Computed values

OH-terminated α-cristobalite SiO2(101) with 4.9 OH nm⁻² as single silanols, reaction Si-O-H* + ZrCl4 → Si-O-ZrCl3* + HCl (next cycle's ligand exchange; following O-H* + SiCl4 → O-SiCl3* + HCl and then O-SiCl3* + H2O → O-SiCl2(OH)* + HCl and then O-SiCl2(OH)* + H2O → O-SiCl(OH)2* + HCl and then O-SiCl(OH)2* + H2O → O-Si(OH)3* + HCl; the grafted Si is bonded to one O of the surface), simulation cell of area 1.63 nm²
functional: r²SCAN+rVV10
computed gap of the thin slab with its surface states (before the step): 6.56 eV
computed gap of the thin slab with its surface states (at the transition state): 4.46 eV
computed gap of the thin slab with its surface states (after the step, with any gaseous product gone): 4.81 eV

one Ag adatom at the A step of Ru(0001), the step with a square microfacet
functional: transition-state theory on r²SCAN+rVV10 with PBEsol's prefactor
remark: this method missed its lab check on barriers; the program warned about an electronic state; the slab's magnetism may be an artefact
rate per path of hopping along the step's foot (25 °C): 3.1e+07 s⁻¹
rate per path of hopping along the step's foot (100 °C): 3.1e+08 s⁻¹
rate per path of hopping along the step's foot (250 °C): 4.2e+09 s⁻¹
rate per path of hopping along the step's foot (400 °C): 1.8e+10 s⁻¹

Na/TiN(111) (single adatom, 1 ML NH adsorbed at next-layer N sites)
functional: r²SCAN+rVV10
remark: an idealized termination
distance to the nearest H atom (at the easiest hop's saddle): 2.28 Å
height above the clean surface's outermost atom (at the easiest hop's saddle): 0.72 Å
Bader charge (at the easiest hop's saddle): 0.83 e
magnitude of its Hirshfeld spin moment (at the easiest hop's saddle): 0.00 μB

monoclinic HfO2 in P21/c, Sr on Hf's site next to Ta on Hf's site, charge 0, spin 1/2, about C1 symmetry, nucleus: Ta with 7 O at 1.86 to 2.23 Å, part of the defect, 3.87 Å from the atom with the most spin
functional: PBEsol on HSE06 geometries
remark: transition-metal guests' couplings missed their lab check; the isotropic part lacks core polarization
axial ¹⁸¹Ta hyperfine coupling b (A∥ = a + 2b): 0.09 MHz

Si(111), with one OH on each top Si atom, ordered monolayer of the aminosilane C8H21NSi (O-H* + R-SiMe2(NMe2) → O-SiMe2R* + HNMe2, R = butyl), areal density 3.13 nm⁻², 2-molecule supercell
functional: optB88-vdW on rev-vdW-DF2 geometries
remark: this kind of calculation missed its lab check; such changes were mostly too negative
change in work function on coating (the step in the vacuum level, with no band bending): -0.39 eV

wurtzite GaN with Ca on 25% of the cation sites and Ge on 25% of the cation sites, stress-free, one quasi-random Ga24Ca12Ge12N48 cell, lowest unconstrained path found for polarization reversal in 48 formula units
functional: HSE06 on r²SCAN+rVV10 geometries
computed band gap (at the transition state): 1.85 eV

amorphous InGaO_x (In/Ga = 2/1), O atom (bonded to 1 In and 2 Ga; 3.43 Å from the defect) at an O vacancy holding two H (charge +2; as one H on metal and a hydroxyl; the missing O was bonded to 2 In and 2 Ga; nearest metals Ga at 1.8 Å, Ga at 1.9 Å, In at 2.7 Å, In at 3.2 Å and Ga at 3.5 Å)
functional: HSE06 on r²SCAN geometries
remark: such values missed their lab check; a learned potential made the glass; includes a lasting rearrangement of the glass
quadrupole coupling C_Q of ¹⁷O: 5.54 MHz

MgO, vacancy on O's site, in the q = +2 charge state
functional: r²SCAN + T-matrix
remark: not checked against measurements; the defect's scattering is probably a little low; a charged defect's resonance can depend on the cell's size; a lower structure may have been missed; this charge state may not be the stable one
lowest resonant phonon-scattering frequency (sharp or broad, from the scattering phase shifts): 9.9 THz